Simulation summary

Compound & Symmetry & System & Functional & Result & experimental value \\
\hline
Rb2MnCl4 & I4/mmm, no. 139 & - & PBEsol & lattice constant a 4.990 Å; lattice constant c 15.99 Å; density 3.067 g/cm³; mean distance to the nearest neighbour 2.707 Å & a = 5.05, c = 16.14 Å (K2NiF4 type, single crystal, X-ray diffraction), density 2.96 g/cm³ (K2NiF4 type, pycnometry) \\
ε-Bi2O3 & Pccn, no. 56 & uniaxially strained by +2% along [100], zero transverse strain & PBEsol & onset of strong absorption (10 per μm) 3.090 eV; reflectance at 589 nm 21.13 %; refractive index at 589 nm 2.701; extinction coefficient at 589 nm 0.000; refractive index at 193 nm 2.027; extinction coefficient at 193 nm 1.796 & unstrained Bi2O3 (P21/c): refractive index 2.45 (at 589 nm) \\
Sr3SnH2 & Cmcm, no. 63 & - & r²SCAN & volume 27.1 Å³/atom & - \\
C6H10Cl4N4Pt & P-1 & - & HSE06+D3 & longest distance from Cl to its first shell of neighbours 2.303 Å & - \\